Calculations on magnesium scandium sulfide (space group Cmcm, orthorhombic) with r2SCAN yield a net moment of 0.00 μB/atom.
With r2SCAN+rVV10, we obtain for the zinc manganese selenide ZnMnSe₂ (space group Pmn2₁, orthorhombic) a net moment of 0.00 μB/atom.
Calculations on Ba2ZrPoO6 (space group Fm-3m) with r2SCAN yield a net moment of 0.00 μB/atom.
With r2SCAN, we obtain for intermetallic Ti₂Pt₃Ag (space group C2/m, monoclinic) a net moment of 0.00 μB/atom.